First-principles data

r²SCAN predicts that diffusion of titanium along the Σ3 (112)[1-10] symmetrical tilt grain boundary in face-centered cubic aluminum (remark: this method missed its lab check) has a relative stability of substitutional Ti (energy above the lowest-energy Ti state there) of 0.00 eV, a relative energy of the substitutional Ti–vacancy pair on Al sites, referenced to the most stable Ti state there of 0.48 eV and a relative stability of the Ti interstitial/interstitialcy (energy above the lowest-energy Ti state there) of 0.84 eV.